DFT results

Task: estimate the r2SCAN+rVV10 result for polar orthorhombic (Pca21) Hf0.5Zr0.5O2 with Lu on 6.25% of the cation sites and compensating vacancies on 1.56% of the O sites ((111) film at -2% biaxial strain, one quasi-random Hf15Zr15Lu2O63 cell, uniform polarization reversal with oxygen crossing the cation planes, through Pbcm).
Answer: saddle-point volume per cation site 32.43 Å³ and computed band gap (at the transition state) 3.6 eV

Task: estimate the r2SCAN+rVV10 result for wurtzite GaN with Sr on 16.7% of the cation sites and Ge on 16.7% of the cation sites (stress-free, one quasi-random Ga32Sr8Ge8N48 cell, lowest unconstrained path found for polarization reversal in 48 formula units).
Answer: saddle-point volume per cation site 25.52 Å³, (c/a)_TS 1.638 and computed band gap (at the transition state) 0.9 eV